{"formula": "near-interface Ge dangling-bond defect backed by one Ge and two Si at SiO₂ on relaxed Si₀.₂₅Ge₀.₇₅(001)", "case": "1.4 Å into the Si0.25Ge0.75 from interface 1, total charge +1, reaction: Ge-H + H on an anion → bare Ge + H2", "xc": "HSE06", "remark": "one path at one site in one model; the reactants have a lower arrangement; this method missed its lab check", "E_initial w.r.t. isolated dangling bond (q = 0) + H₂(g) + hole at the Si₀.₂₅Ge₀.₇₅ VB edge [eV]": 0.44}